First-principles data

| Compound | Symmetry | Theory | Remark | Energy of mixing from Ga2PSb and In2PSb in the P-4m2 structure [meV/atom] |
|---|---|---|---|---|
| GaIn3P2Sb2 | Fmm2 | r2SCAN+D3(BJ) | doubtful: it includes the strain energy of another functional's geometry | 7.586 |